Crystal  Space group  Functional  Remark  ΔH_mix relative to YCuIn (P-62m) and YPdIn (P-62m) [meV/atom]
Y3Cu2PdIn3  #189  HSE06  doubtful  15.87